Ni₂LuGe₂ (I4/mmm, tetragonal), (110) top surface, current in that plane and perpendicular to [1-11], single crystal with fully diffuse surfaces by r²SCAN + a Boltzmann size-effect model (remark: not checked against measurements; its bulk resistivity comes from a calculation that missed its lab check) => line resistivity at 295 K (5 nm CD, aspect ratio 1) 51.4 μΩ-cm, line resistivity at 295 K (10 nm CD, aspect ratio 1) 38.9 μΩ-cm, line resistivity at 295 K (20 nm CD, aspect ratio 1) 32.5 μΩ-cm
amorphous In-Ga-Zn oxide (In:Ga:Zn = 1:2:1), O atom (neighbours Zn at 2.05 Å (which has 4 O), Zn at 2.07 Å (4 O), In at 2.15 Å (4 O), In at 2.17 Å (5 O); 2.92 Å from the defect) at an O vacancy (charge +1; the missing O was bonded to 3 In and 1 Ga; nearest metals In at 2.4 Å, In at 2.4 Å, In at 2.6 Å, Ga at 2.9 Å and Zn at 3.1 Å) by r2SCAN (remark: not checked against measurements; a learned potential made the glass; it may ionize in a larger cell; this form is never the stable one in HSE06) => ¹⁷O isotropic hfcc -97.0 MHz, principal value of A(¹⁷O) with the smallest magnitude -83.0 MHz, ¹⁷O hyperfine principal value (intermediate in magnitude) -84.0 MHz, principal ¹⁷O hyperfine coupling constant of largest magnitude -123 MHz
h-BN, La replacing B by r²SCAN+rVV10 (remark: this charge state isn't settled) => Bader charge of the La atom in charge state +2 2.02 e, Bader charge of the La atom in charge state -2 1.50 e
O_i defect in amorphous In-Ga-Zn oxide, cation ratio In:Ga:Zn = 2:1:2, at a site where it rests at charge 0 as a peroxide ion, with O bonded to Zn at 2.10 Å, In at 2.20 Å, In at 2.21 Å, and O bonded to In at 2.28 Å, In at 2.41 Å, In at 2.51 Å by HSE06 (remark: a learned potential made the glass; not checked against measurements, and a related check on crystals missed; the RPA puts such levels lower in energy; one site in one model) => (0/2-) defect level below the bottom of the conduction band 0.89 eV
elementary step SiH₃F* + * → SiH₂F* + H* on tetragonal WSi₂(112) with Si termination by r²SCAN+rVV10//rev-vdW-DF2 (remark: the same calculation in rev-vdW-DF2 missed its lab check) => forward activation barrier from the adsorbed reactant 0.26 eV, transition-state energy relative to the gas-phase reactant -0.04 eV
Sc-doped monoclinic Hf₀.₅Zr₀.₅O₂ (P21/c) with Sc on 6.25% of cation sites and charge-compensating vacancies on 1.56% of O sites, clamped to the polar phase's (111) plane at -1% biaxial strain, in its own lowest orientation, one quasi-random Hf15Zr15Sc2O63 cell by HSE06 on r²SCAN+rVV10 geometries (remark: not checked against measurements; the monoclinic phase is strongly distorted) => E_HOMO − E_HOMO(polar Pca2_1 film), anion-aligned -0.12 eV, conduction band minimum relative to that of the polar Pca21 film (aligned at the anions) 0.20 eV
clean Si(001)-2×1 terminated by a monolayer of Ge, reaction BH3(g) → BH2* + H* (dissociative adsorption) at the two atoms of one dimer (bare Ge and bare Ge), 2.36 nm² cell by RPBE//r²SCAN+rVV10 (remark: r2SCAN+rVV10 missed its lab check on barriers) => transition-state energy relative to the adsorbed state 0.17 eV, energy of the transition state above the separated reactants -0.77 eV, reverse barrier 0.12 eV
t-HfO₂:In (P42/nmc) with 6.25% In on the cation sublattice and 1.56% charge-compensating V_O on the O sublattice, clamped to the polar phase's (001) plane at -2% biaxial strain, in its own lowest orientation, one quasi-random Hf30In2O63 cell by LDA (remark: not checked against measurements; the tetragonal cell is distorted, and is tetragonal only on average) => average high-frequency dielectric constant ε_∞ 5.16
one Na atom on free-standing monolayer 1H-MoS₂ with one S vacancy in the top face, under 2% biaxial tensile strain by r²SCAN+rVV10 (remark: not checked against measurements) => out-of-plane diffusion barrier across the sheet from the top side, from the landing site 6.28 eV, penetration barrier from below, relative to the landing site 6.08 eV
Nd-substituted rutile TiO₂ (16-f.u. supercell, 2 Nd_Ti, 1 oxygen vacancy), lowest arrangement found, stress-free, space group P1, the ideal rutile cell's axes a ≤ b, single domain at 0 K and fixed strain by LDA (remark: the same calculation in r2SCAN+rVV10 missed its lab check; the rutile cell is partly reconstructed; the rutile cell can't hold a distortion that may lower it; the cell is polar, so this may be a frozen ferroelectric's response; undoped rutile TiO2 comes out much too soft) => secant permittivity along c between ±1 MV/cm 122, induced polarization P_ind at E = 1 MV/cm (along c, stiffer polarity) 8.81 μC/cm2, energy storage density at 1 MV/cm in the stiffer direction along the c axis 4.13 J/cm³, induced polarization P_ind at E = 1 MV/cm (along c, softer polarity) 12.54 μC/cm2, dielectric energy storage density at 1 MV/cm along the more polarizable of the +c and −c directions 6.34 J/cm³
methylated a-SiO₂ slab modeling SiOCH, bearing 2.8 Si-CH₃ groups and 1.4 OH groups per nm², reaction O-H* + Ru(EtCp)2 → O-Ru(EtCp)* + EtCpH (Ru(EtCp)2 = bis(ethylcyclopentadienyl)ruthenium) at a full inhibitor layer of acetic acid (bound by AcOH + OH* → C2H3O2* + H2O; 0.7 per nm²), 1.45 nm² cell, gas at 10 Pa by transition-state theory on rev-vdW-DF2//r²SCAN+rVV10 (remark: not checked against measurements; one patch of a glass that a learned potential made; the slab may have a lower form; with estimated vibrations) => log10 of the net rate per site in s⁻¹ at 150 °C, ignoring competing reactions -24.9, log10 of the net rate per site in s⁻¹ at 250 °C, ignoring competing reactions -19.4, log10 of the net rate per site in s⁻¹ at 350 °C, ignoring competing reactions -15.6
HCl-covered hydroxylated anatase TiO₂(001) (terminal OH density 4.7 nm⁻², HCl coverage 1.6 nm⁻²), 1.28 nm² cell by r²SCAN+rVV10 => mean Bader charge of added Cl bonded to 1 Ti -0.68 e, average Cl-Ti distance for added Cl with 1 bonded Ti neighbors 2.419 angstrom
elementary step MoO₂Br₂* → MoO₂Br* + Br* on B-covered Mo(110) with 23.2 preadsorbed B atoms per nm², 1.12 nm² cell by optB88-vdW//rev-vdW-DF2 (remark: the same calculation in rev-vdW-DF2 missed its lab check on clean surfaces' barriers) => forward activation barrier from the adsorbed reactant 0.30 eV, transition-state energy relative to the gas-phase reactant -0.35 eV
amorphous InGaZnO4 of low density (5.53 g/cm³), O atom (neighbours Ga at 1.91 Å (which has 5 O), Zn at 2.01 Å (4 O), Zn at 2.03 Å (4 O), Zn at 2.19 Å (5 O)), defect-free, quenched sample 5 by r2SCAN (remark: not checked against measurements; a learned potential made the glass) => initial-state oxygen 1s core-electron binding energy minus its mean value in the film without defects 0.36 eV
isolated neutral Te–Hg diatomic system, lowest electronic state found, relative to the separate atoms by scalar-relativistic r²SCAN (remark: not checked against measurements) => two-body interaction energy at 0.4 Å separation 8905.7 eV, two-body interaction energy at 0.45 Å separation 6235.1 eV, two-body interaction energy at 0.5 Å separation 4523.2 eV, two-body interaction energy at 0.6 Å separation 2544.9 eV, two-body interaction energy at 0.7 Å separation 1477.6 eV, two-body interaction energy at 0.8 Å separation 889.7 eV
tetragonal HfO₂, Mg in an interstitial position by DD-RSH-CAM (remark: this charge state isn't settled) => r_min(Mg–O), charge state q = +2 1.98 angstrom, r_min(Mg–O), charge state q = 0 1.95 angstrom